DFT results

bare ruthenium(0001), reaction RuO4 → RuO3* + O* at a full inhibitor layer of N,N-dimethylaniline (bound by PhNMe2 → C8H10N* + ½ H2; 1.9 per nm²), less one molecule per cell,, surface cell area 1.57 nm² / optB88-vdW//r²SCAN+rVV10 (remark: not checked against measurements; an unconfirmed saddle; its electronic state is in doubt) / apparent activation energy relative to the separated reactants -4.99 eV / inhibitor-induced shift in transition-state energy (inhibited minus uninhibited surface, each at its best site) -0.43 eV
a parallel bilayer of MoS2 in AbA BcB stacking, sites lettered from the bottom, anions in capitals, in an applied vertical field D/ε0, positive upward, atoms held fixed, steps are vacuum above minus below, without the applied field's own drop / HSE06 on r²SCAN+rVV10 geometries (remark: not checked against measurements) / step in electrostatic potential at an applied E-field of -2 V nm⁻¹ -2074.0 mV / step in electrostatic potential at an applied E-field of 0 V nm⁻¹ -49.7 mV / step in electrostatic potential at an applied E-field of 2 V nm⁻¹ 1974.3 mV
isolated system of one neutral sodium atom and one neutral cesium atom, lowest electronic state found, relative to the separated-atom limit / scalar-relativistic r²SCAN (remark: not checked against measurements) / pair interaction energy at an interatomic distance of 0.6 Å 683.4 eV / pair interaction energy at an interatomic distance of 0.7 Å 424.0 eV / pair interaction energy at an interatomic distance of 0.8 Å 263.2 eV / pair interaction energy at an interatomic distance of 0.9 Å 166.6 eV / pair interaction energy at an interatomic distance of 1 Å 109.4 eV / pair interaction energy at an interatomic distance of 1.1 Å 74.81 eV
the 180° domain wall on (11-20) in wurtzite Al0.708Sc0.292N, the armchair inversion boundary, one random arrangement of 240 sites / r²SCAN+rVV10 / mean Al bond length in the bulk-like region of a domain 1.909 Å / mean Sc bond length in the bulk-like region of a domain 2.068 Å / mean bond distance around Al atoms at the domain wall 1.904 Å / mean bond distance around Sc atoms at the domain wall 2.063 Å
bilayer of α-In2Se3 (fourfold side down) with its upper layer shifted 5/12 of the cell's long diagonal from AbBcA AbBcA stacking, sites lettered from the bottom, anions in capitals, AbBcA BcCaB is at 1/3 / r²SCAN+rVV10 (remark: not checked against measurements; rough, as the gap is nearly or fully closed; a layer's own planes slip at some shifts, so it may keep its form only by symmetry) / energy relative to AbBcA BcCaB stacking 11.25 meV per unit cell / d_int (distance between the layers' facing atomic planes) 3.135 Å / dipole potential step (upper vacuum relative to lower vacuum) -2493.9 mV
silanol-terminated SiO2(101) in the α-cristobalite structure, αOH = 4.9 OH/nm² (single silanols only), reaction O-H* + SiMe3(NEt2) → O-SiMe3* + HNEt2 (first ligand exchange), 1.63 nm² supercell / ωB97M-V//r²SCAN+rVV10 with a CCSD(T) cluster correction (remark: r2SCAN+rVV10 missed its lab check on barriers; the saddle covers only part of the step) / surface reaction barrier from the adsorbed reactant, E_act 0.56 eV / TS energy vs. separated reactants -0.43 eV / barrier for the back reaction of the adsorbed products 1.06 eV / overall kinetic barrier for reaction and desorption (largest cumulative climb between any state and a later one) 0.56 eV
reaction Al(N(CH3)2)3* + Co(tmeda)Cl2* → Al(N(CH3)2)3Cl* + Co(tmeda)Cl* on Al/Co-terminated CoAl(110), tmeda: tetramethylethylenediamine / harmonic transition-state theory on RPBE//rev-vdW-DF2 (remark: may include the slab's own magnetism; close to its periodic image, so may depend on the cell's size; the barrier may be far too high, as the path may not begin at the reactant's lowest pose; no saddle, as the path falls straight to the products) / log10 of the forward rate constant in s⁻¹ at 200 °C, per site at unit coverages -6.9 / log10 of the forward rate constant in s⁻¹ at 300 °C, per site at unit coverages -3.9 / log10 of the forward rate constant in s⁻¹ at 400 °C, per site at unit coverages -1.7 / log10 of the reverse rate coefficient in s⁻¹ per surface site at 300 °C, for unit coverages of the reacting species -0.5
aqueous Si(OH)3-CH2SiH3 + F⁻ reaction (Si-C cleavage, SiC or SiCO cluster model), associative pathway, 6 additional explicit waters, etchant concentration 1 mol/L / PBE0-D3(BJ)/SMD//B3LYP-D4 (remark: this method missed its lab check) / Gibbs energy of activation at 25 °C taken as the largest increase from the reactants or any preceding minimum 133.5 kJ/mol / decadic logarithm of the Eyring–Polanyi rate per bond in s⁻¹ at 25 °C with etchant at 1 mol dm⁻³ -10.6
the reaction NH3* → NH2* + H* on Mo(110) precovered with 6.2 Br per nm², 1.12 nm² cell / harmonic transition-state theory on rev-vdW-DF2 (remark: this method missed its lab check on clean surfaces' barriers; any barrier to entering the layer is left out) / log10 of the reactive sticking coefficient at 300 °C, neglecting site blocking by the layer -1.6
amorphous phase of ZrO2, one Ar atom, at the migration bottleneck of one glass model, inside a ring with 5 Zr and 5 O members, centred 0.95 Å from the nearest atom before gas insertion, tightest contact 2.41 Å from guest Ar to host O / rev-vdW-DF2 on r²SCAN+rVV10 geometries (remark: not checked against measurements; a learned potential made the glass; bonds of the glass change; a lower path may be missing) / percolation barrier for permeation through the glass, measured from the free gas 5.10 eV / diffusion barrier (highest point on the lowest-barrier path through the glass, relative to the lowest-energy site) 3.89 eV
NbAs (niobium monoarsenide) (I41md), free-standing 1.77 nm thick (001) film, 12-atomic-layer slab, asymmetric termination, ordered N adsorption on the Nb-terminated top side at a coverage of 8.3 × 10¹⁴ atoms/cm² / r2SCAN (remark: this method missed its lab check on elements' work functions) / electron work function W, mean of the top and bottom sides 5.98 eV
Si(100)-(2×1), with one H on each dimer atom, reaction Si-H* + ZrCl4 → Si-Cl* + ZrHCl3 (ligand's swap with surface hydrogen), 1.18 nm² cell / HSE06-D3(BJ)//r²SCAN+rVV10 with a ωB97M-V cluster correction (remark: not checked against measurements) / E(TS) − E(adsorbed reactants) 1.18 eV / energy of the transition state with respect to the infinitely separated reactants 0.57 eV / transition-state energy relative to the adsorbed products 0.34 eV / overall kinetic barrier (largest E_later − E_earlier over all pairs of states, counting desorption) 1.71 eV
wurtzite gallium mononitride (P63mc), P_{N}, charge 0, atom: Ga with 3 N at 1.94 Å and 1 P at 2.20 Å, 2.2 Å from the defect / PBEsol ΔSCF on r²SCAN geometries (remark: such values missed their lab check, which had only other elements) / Ga 2p binding energy shift with respect to the pristine bulk -0.13 eV
bare Ir(111), Si atom (in H3NSi3; bonded to H and N, and to 3 Ir of the surface) of reacted trisilylamine (split into H3NSi3 (on Ir) and 6 × H (on Ir)), coverage 0.98 per nm² / RPBE ΔSCF on r²SCAN+rVV10 geometries (remark: its lab check passed, but had no case like this; other products may be lower) / BE(Si 2p3/2) relative to the Fermi edge with single-line experimental calibration 100.19 eV
decomposition of chemisorbed or physisorbed CH3O to surface-bound CH3 and O on Al/Sc-terminated Al3Sc(111) / RPBE//rev-vdW-DF2 (remark: not checked against measurements) / reaction energy for separately adsorbed reactants and products -1.25 eV
Cu adatom on Al/Cu-terminated θ-CuAl2(101), lowest-energy displacement pattern found for the top atoms in the termination's own unit cell / PBEsol + transition-state theory with r²SCAN vibrations (remark: the same calculation in r2SCAN missed its lab check on pure metals' adatoms; its lowest form is Cu on Al's site plus Al adatom; a lower path may exist; this form of the face wouldn't be stable in equilibrium; the path runs obliquely to this direction) / log10 of the defect diffusivity perpendicular to [-1-11] in cm²/s at 300 °C -10.7 / lg(δD) for surface mass transport, δD in cm³/s, T = 100 °C, across [-1-11], stoichiometric crystal -26.4 / lg(δD) for surface mass transport, δD in cm³/s, T = 300 °C, across [-1-11], stoichiometric crystal -20.5 / lg(δD) for surface mass transport, δD in cm³/s, T = 400 °C, across [-1-11], stoichiometric crystal -18.9
the gas-phase dissociation Co(CO)2(NO)(N2) → Co(CO)(NO)(N2) + CO / PBE0-D3(BJ)//ωB97X-D3(BJ) (remark: not checked against measurements) / bond dissociation energy at 0 K 1.37 eV
gaseous SiH3(NSi2H6), name: trisilylamine (TSA) / CCSD(T)//ωB97X-D3(BJ) (remark: not checked against measurements; the ion is at best metastable) / adiabatic EA -0.76 eV / negative-ion vertical detachment energy 0.99 eV
unimolecular decomposition InCl2(OH2)⁻ → Cl⁻ + InCl(OH2) in vacuum / ωB97M-V//ωB97X-D3(BJ) (remark: not checked against measurements) / dissociation energy D_0 1.72 eV
CH3C(CH3)NH/TaSi2(10-12) (Si-terminated) / optB88-vdW//rev-vdW-DF2 (remark: the same calculation in rev-vdW-DF2 missed its lab check on binding energies) / harmonic free energy of adsorption at 10 Pa and 200 °C -0.32 eV / harmonic free energy of adsorption at 10 Pa and 300 °C -0.02 eV / harmonic free energy of adsorption at 10 Pa and 400 °C 0.27 eV
3C-carborundum (F-43m), H_{i}-O_{C} pair, ground-state configuration in each charge state / DD-r²SCAN (remark: not checked against measurements) / V_rel (q = +1, EF = VBM) 3.7 Å³ / ΔV_rel (q = +1, EF = EC) 3.4 Å³ / (dE_f/dε_∥)_min over orientations, (001) biaxial strain, tension positive, q = +1, EF = E_VBM -140 meV/% / max. slope of formation energy vs. (001) biaxial tensile strain across orientational variants of the defect, q = +1, EF = VBM 63 meV/% / lowest slope of formation energy vs. tensile strain among defect orientations, uniaxial stress along [110], charge +1, Fermi level at the valence band maximum -74 meV/% / strain coefficient of the formation energy (tension positive) for uniaxial loading along [110] with free lateral relaxation, most positive over orientations, charge +1, Fermi level at EV 35 meV/%
polar orthorhombic (Pca21) ZrO2 with Ba on 3.12% of the cation sites and compensating vacancies on 1.56% of the O sites, (001) film at +1% biaxial strain, one quasi-random Zr31BaO63 cell / r²SCAN+rVV10 / mean Born dynamical charge of Ba 2.85 e / mean Born dynamical charge of Zr 5.35 e / mean Born dynamical charge of O -2.68 e
amorphous Ta2O5, one He atom, at one cell's bottleneck, in a ring of 5 Ta and 5 O atoms, centred 1.88 Å from the nearest atom of the undisturbed glass, closest contact He to O 2.15 Å / transition-state theory on r²SCAN+rVV10 (remark: not checked against measurements; a learned potential made the glass; uncertain by an order of magnitude or more; a real film may be far more permeable) / log10 permeability coefficient (mol m⁻¹ s⁻¹ Pa⁻¹) for that cell at 25 °C, dilute gas -26.2 / log10 permeability coefficient (mol m⁻¹ s⁻¹ Pa⁻¹) for that cell at 200 °C, dilute gas -21.3 / log10 permeability coefficient (mol m⁻¹ s⁻¹ Pa⁻¹) for that cell at 400 °C, dilute gas -18.9
gas-phase abstraction Ni(tmeda)Cl2 + H → Ni(CH3N(CH3)CH2CHN(CH3)CH3)Cl2 + H2, tmeda: tetramethylethylenediamine / ωB97M-V//ωB97X-D3(BJ) (remark: this method missed its lab check on activation energies; spin-contaminated) / 298 K activation enthalpy for the doublet channel measured from the separated-reactant asymptote 70.3 kJ/mol